DFT results

Compound  Space group  Method  Spectral reflectance R(λ) at 450 nm [%]  Spectral reflectance R(λ) at 550 nm [%]  Spectral reflectance R(λ) at 633 nm [%]  Spectral reflectance R(λ) at 650 nm [%]
Ca-Ga compound Ca5Ga2  #72  DFT-r2SCAN  58  58  58  58
Ca3Au3Ga8  C2/m  DFT-r2SCAN  60  62  66  66
Al  R-3m  DFT-r2SCAN  93  93  93  93
Sc-Mg-Au-Ga compound ScMgAuGa  #216  DFT-r2SCAN  57  44  50  50
LaPdGa3  I4mm  DFT-r2SCAN  50  58  59  60
magnesium zirconium tantalum nitride (MgZr2TaN4)  #10  DFT-r2SCAN  21  72  78  78
barium gold gallium germanide (Ba2Au3GaGe4)  #115  DFT-r2SCAN  48  52  53  54
Ir-Co-Ga compound Ir2CoGa  #225  DFT-r2SCAN  53  55  54  54